Computed values

According to an optimally tuned hybrid with spin-orbit coupling, TiNa<sub>3</sub>CsS<sub>4</sub> [P-43m] has a computed bandgap of 5.29 eV.